Simulation summary

BiSb₇Te₁₂(0 0 1) (C2/m, #12) by r2SCAN+D4 → ionization energy 5.2 eV
Tl₃BO₃(10-11) (P6₃/m, #176) by r2SCAN → ionization energy 4.2 eV
HfTi₂O₆(1 0 -1) (C2/m, #12) by r2SCAN+rVV10 → ionization energy 7.2 eV
ordered Sr₀.₅Ca₀.₅CO₃(0 1 0) (Pmc2₁, #26) by r2SCAN → ionization energy 5.9 eV
CaSb2O6 (P42/mnm), (100) surface by r2SCAN → ionization energy 8.1 eV
alpha-ScO(OH) (Pnma), (100) surface by r2SCAN+rVV10 → ionization energy 7.2 eV
ZnC₄H₂O₄·2H₂O(1 0 0) (P2₁/c, #14) by r2SCAN+rVV10 → ionization energy 7.4 eV
Cs2Pd3S4 (Fmmm), (001) surface by r2SCAN → ionization energy 3.5 eV
HgInAlSe4 (I-4), (100) surface by r2SCAN+rVV10 → ionization energy 6.2 eV
Li₂C₂O₄(1 0 -1) (P2₁/c, #14) by r2SCAN → ionization energy 6.8 eV
K₂Mg₃SiP₄(0 1 0) (C222, #21) by r2SCAN → ionization energy 2.5 eV
Tl₃Cu₃Ta₂S₈(1 0 0) (C2, #5) by r2SCAN → ionization energy 5.8 eV
SrGeSe₂(1 1 0) (Pmc2₁, #26) by r2SCAN+rVV10 → ionization energy 4.3 eV
InAlO₃(10-10) (P6₃/mmc, #194) by r2SCAN → ionization energy 5.8 eV
NASICON-type CaTi₄(PO₄)₆(10-14) by r2SCAN → ionization energy 7.3 eV
AgIn₄GaSe₈(0 0 1) (P-42m, #111) by r2SCAN+rVV10 → ionization energy 5.7 eV
MgMnO3 (R-3), (0001) surface by r2SCAN → ionization energy 5.6 eV
lammerite (Cu₃(AsO₄)₂) (P2₁/c, #14), (0 1 0) face by r2SCAN → ionization energy 6.8 eV
8H-SiC (P63mc), (11-20) surface by r2SCAN+rVV10 → ionization energy 5.6 eV; vs lab value: SiC (cubic, F-43m): ionisation energy 7 eV (photoemission threshold)
Ca2NdNbO6 (Pc), (010) surface by r2SCAN (remark: 4f levels left out) → ionization energy 5.9 eV
ScSbO₄(0 1 0) (Cmmm, #65) by r2SCAN → ionization energy 7.7 eV
Sr₅Sn₂N₆(1 1 -2) (C2/c, #15) by r2SCAN → ionization energy 3.3 eV
ramsdellite TiO2 (Pnma), (410) surface by r2SCAN+U → ionization energy 7.4 eV; vs lab value: TiO2 (phase not stated): ionisation energy 7.3 eV
MnZrO₃(11-20) (R3c, #161) by r2SCAN+U → ionization energy 5.6 eV